Simulation summary

LAK on r²SCAN geometries predicts that a Zn atom (bonded to 4 O; 3.77 Å from the defect) at an O vacancy (charge 0; the missing O was bonded to 2 In and 1 Zn; nearest metals Zn at 1.6 Å, In at 1.9 Å, In at 2.3 Å, Zn at 2.7 Å and Zn at 3.1 Å) in In-Zn-O in the amorphous phase (In:Zn at. ratio 1:3) (remark: such values missed their lab check; a learned potential made the glass; it may ionize in a larger cell) has a nuclear quadrupole coupling constant C_Q of ⁶⁷Zn of 10.1 MHz.
HSE06 on r²SCAN geometries gives a Zn atom (with a share of the trapped electrons; neighbours O at 1.95, 2.03 and 2.06 Å; nearest metal Ga at 2.42 Å; 1.85 Å from the defect) at an O vacancy (charge 0; the missing O was bonded to 1 In, 1 Ga and 2 Zn; nearest metals Ga at 1.8 Å, Zn at 1.9 Å, Zn at 2.4 Å, In at 2.5 Å and In at 3.4 Å) in amorphous indium gallium zinc oxide with an atomic ratio of In:Ga:Zn = 3:1:2 (remark: such values missed their lab check; a learned potential made the glass) a nuclear quadrupole coupling constant C_Q of ⁶⁷Zn of 9.0 MHz and a quadrupolar asymmetry parameter ηQ of 0.88.
r2SCAN meta-GGA predicts that a Zn atom (bonded to 3 O; to 4 O without the defect; 3.27 Å from the defect) at an O vacancy (charge +2; the missing O was bonded to 2 In and 2 Zn; nearest metals In at 2.0 Å, Zn at 2.5 Å, In at 2.6 Å, Zn at 3.1 Å and Zn at 3.3 Å) in low-density a-InGaZnO4 model with ρ = 5.53 g·cm⁻³ (remark: such values missed their lab check; a learned potential made the glass; includes a lasting rearrangement of the glass) has a nuclear quadrupole coupling constant C_Q of ⁶⁷Zn of 41.9 MHz and a quadrupolar asymmetry parameter ηQ of 0.14.
LAK on r²SCAN geometries predicts that a Zn atom (bonded to 4 O at 1.94 to 2.15 Å) in amorphous indium gallium zinc oxide with an atomic ratio of In:Ga:Zn = 1:1:4 (quenched sample no. 4, free of defects) (remark: such values missed their lab check; a learned potential made the glass; the sign means little, as η is near 1) has a nuclear quadrupole coupling constant C_Q of ⁶⁷Zn of -23.3 MHz.
HSE06 on r²SCAN geometries predicts that a Zn atom (bonded to 4 O; 3.05 Å from the defect) at an O vacancy (charge +2; the missing O was bonded to 1 In and 2 Zn; nearest metals In at 2.3 Å, Zn at 2.6 Å, Zn at 2.9 Å, Zn at 2.9 Å and Zn at 3.1 Å) in amorphous indium gallium zinc oxide with an atomic ratio of In:Ga:Zn = 1:3:6 (remark: such values missed their lab check; a learned potential made the glass) has a nuclear quadrupole coupling constant C_Q of ⁶⁷Zn of 21.2 MHz.
LAK on r²SCAN geometries predicts that a Zn atom (bonded to 3 O; to 4 O without the defect; 3.59 Å from the defect) at an O vacancy holding two H (charge +2; as one H on metal and a hydroxyl; the missing O was bonded to 2 In and 1 Ga; nearest metals Ga at 1.9 Å, In at 2.1 Å, In at 2.2 Å, Ga at 3.2 Å and Ga at 3.2 Å) in amorphous indium gallium zinc oxide with an atomic ratio of In:Ga:Zn = 1:3:2 (remark: such values missed their lab check; a learned potential made the glass) has a nuclear quadrupole coupling constant C_Q of ⁶⁷Zn of 51.1 MHz.
LAK on r²SCAN geometries predicts that a Zn atom (with a share of the trapped electrons; neighbours O at 1.94, 1.96 and 2.16 Å; nearest metal Zn at 2.53 Å; 2.77 Å from the defect) at interstitial H (charge -1; as a hydroxyl; nearest metals Ga at 2.5 Å, Zn at 2.8 Å, In at 2.9 Å, Ga at 3.0 Å and Zn at 3.3 Å) in amorphous indium gallium zinc oxide with an atomic ratio of In:Ga:Zn = 1:1:2 (remark: such values missed their lab check; a learned potential made the glass; metals trap two of the electrons, and in HSE06 such forms are almost never as stable as charge +1; includes a lasting rearrangement of the glass) has a nuclear quadrupole coupling constant C_Q of ⁶⁷Zn of 22.9 MHz and a quadrupolar asymmetry parameter ηQ of 0.76.
HSE06 on r²SCAN geometries gives a Zn atom (bonded to 4 O; to 3 O without the defect; 2.64 Å from the defect) at an O vacancy (charge +2; the missing O was bonded to 2 In and 1 Zn; nearest metals In at 2.5 Å, In at 2.5 Å, Zn at 2.6 Å, Ga at 2.7 Å and Ga at 3.4 Å) in amorphous indium gallium zinc oxide with an atomic ratio of In:Ga:Zn = 2:1:1 (remark: such values missed their lab check; a learned potential made the glass) a nuclear quadrupole coupling constant C_Q of ⁶⁷Zn of 22.9 MHz.
r2SCAN meta-GGA predicts that a Zn atom (bonded to 3 O; 3.35 Å from the defect) at interstitial H (charge +1; as a hydroxyl; nearest metals Zn at 2.4 Å, Zn at 2.6 Å, Zn at 2.6 Å, In at 2.7 Å and In at 2.8 Å) in In-Zn-O in the amorphous phase (In:Zn at. ratio 1:2) (remark: such values missed their lab check; a learned potential made the glass) has a nuclear quadrupole coupling constant C_Q of ⁶⁷Zn of 52.9 MHz and a quadrupolar asymmetry parameter ηQ of 0.08.
HSE06 on r²SCAN geometries predicts that a Zn atom (bonded to 4 O; to 5 O without the defect; 3.85 Å from the defect) at an O vacancy holding two H (charge +2; as one H on metal and a hydroxyl; the missing O was bonded to 1 In, 1 Ga and 1 Zn; nearest metals Zn at 1.7 Å, Ga at 2.0 Å, In at 2.8 Å, Zn at 3.3 Å and Zn at 3.3 Å) in amorphous In-Ga-Zn oxide (In:Ga:Zn = 5:1:6) (remark: such values missed their lab check; a learned potential made the glass; the sign means little, as η is near 1) has a nuclear quadrupole coupling constant C_Q of ⁶⁷Zn of -15.0 MHz.